Computed values

[DFT (PBEsol)] trigonal Ni1 Ru2 [P-3m1, #164]: lattice parameter a = 2.631 angstrom, c-axis lattice parameter = 6.296 angstrom, ρ = 11.48 g/cm^3, mean distance to the closest neighbouring atom = 2.590 angstrom
[DFT (PBEsol)] tetragonal ordered Ba0.5Sr0.5TiO3 [P4mm, #99]: lattice parameter a = 3.936 angstrom, c-axis lattice parameter = 7.933 angstrom, ρ = 5.630 g/cm^3, mean distance to the closest neighbouring atom = 2.087 angstrom, minimum distance from Sr to its nearest neighbors = 2.699 angstrom, longest center-to-vertex distance in the Sr coordination polyhedron = 2.799 angstrom